Calculated properties

compound; system; functional; remark; solution energy (taking up wurtzite BeO and giving off wurtzite ZnO) [eV per Be]; doping-induced shift of the dopant-side vacuum level relative to the far-side vacuum level [eV]
substrate-free film of 6 cation layers cut parallel to (10-10) from a wurtzite-type ZnO crystal (P63mc); dopants in the second cation layer: 1 Be for Zn in a bare 2×1 cell of 34 Å²; PBEsol on r²SCAN+rVV10 geometries; not checked against measurements; 0.417; 0.06